DFT results

Formula & Case & Functional & Quadrupole coupling eQVzz/h of ⁶⁷Zn [MHz] & Field-gradient asymmetry η & Net spin on the atom (in its Voronoi cell) [electrons] & Net d spin on the atom (in its PAW sphere) [electrons] \\
\hline
ZnO & Cu–Mg complex ($\mathrm{Cu_{Zn}}$–$\mathrm{Mg_{Zn}}$), charge 0, spin 1/2, about C1 symmetry, nucleus: Zn with 4 O at 1.96 to 1.99 Å, 3.17 Å from the atom with the most spin & DFT-HSE06 & 4.94 & 0.14 & 0.001 & 0.001 \\